According to rev-vdW-DF2//r2SCAN+rVV10, the reaction H(surface) + 1/2 F2(g) → F(surface) + 1/2 H2(g) on Si(100)-(2×1), with one H on each dimer atom, after replacing 6.8 H per nm² by F (1.18 nm² cell) (remark: r2SCAN+rVV10 missed its lab check on metals) has a mean reaction energy (from zero up to this coverage) of -3.65 eV.